Computed values

Crystal, Symmetry, System, Theory, Result
SmBi2O4Cl, P4/mmm, -, r²SCAN, ΔEf -2.20 eV/atom
SrTa2O6 (strontium metatantalate), C2/m, conduction electrons, r2SCAN+SOC, maximum power factor divided by relaxation time at 300 K 15 ×10¹⁰ W/(m K² s); maximum power factor divided by relaxation time at 600 K 34 ×10¹⁰ W/(m K² s); maximum power factor divided by relaxation time at 900 K 41 ×10¹⁰ W/(m K² s)